{"formula": "amorphous oxide with a metal composition of In:Ga:Zn = 5:1:6", "case": "O atom (bonded to 2 In and 1 Zn at 1.94 to 2.22 Å), melt-quench model no. 7, without defects", "xc": "HSE06 on r2SCAN geometries", "remark": "such values missed their lab check; a learned potential made the glass; the sign means little, as η is near 1", "¹⁷O quadrupole coupling C_Q (eQV_zz/h) [MHz]": -2.69}
{"formula": "freestanding (010)-oriented HfO₂ thin film 6 cation layers thick, cut from the ferroelectric orthorhombic Pca2_1 phase", "case": "polar axis c, 2×1 cell, bare, doped with 2 N for O and 1 O vacancy per 53 Å² cell, dopants in the middle layers", "xc": "LDA on r2SCAN+rVV10 geometries", "remark": "not checked against measurements; the doped film is only metastable; includes a rearrangement of a face; its sign can depend on which middle layer the dopants took", "doping-induced change in the vacuum-level step (face with the higher undoped vacuum level minus face with the lower) [eV]": 0.00}
{"formula": "interstitial O near the interface of amorphous HfO2 on amorphous In2O3", "case": "2.9 Å into the amorphous In2O3 from interface 2, bonded to 1 Hf + 2 In at charge +1, bonded to 4 In at charge -2, Fermi level at the VBM of amorphous In2O3, against O2 molecules", "xc": "hybrid DFT (HSE06)", "remark": "one site in one model; the defect moves or rebonds away from this site; not checked against measurements", "defect formation energy in charge state 0 [eV]": 0.61}
{"formula": "F hopping along the Cu/TiN coincidence interface (Cu(111) ∥ TiN(111), N-terminated)", "case": "4:3 lattice match, 30° rotation, strains of -2.4% and -2.4% in TiN", "xc": "DFT-PBEsol", "remark": "the same calculation in r2SCAN missed its lab check; an idealized interface; some host atoms leave their sites in the lowest form", "E(F_i) − E(most stable F state there) [eV]": 1.22}